According to HSE06, the Br-decorated Si dangling-bond defect (two Si-Si back bonds, one Si-O back bond) close to the Si(001)-HfO₂ interface (0.5 Å below the upper HfO₂/Si(001) interface (interface 1), in the Si) (remark: one site in one model; the site was built around H, so may be tight; a lower structure may be missing; the passivant also bonds to other atoms; not checked against measurements) has a binding energy of Br relative to a free Br atom (positive if bound), charge state 0 before and after binding of 2.92 eV, an energy gained on binding a free bromine atom when the Fermi level lies at the valence band maximum of silicon of 2.63 eV, a dissociation energy to release a free Br atom with the Fermi level at midgap of Si (positive if bound) of 2.92 eV and an energy required to remove Br as a free atom with E_F at the bottom of the Si conduction band of 2.82 eV.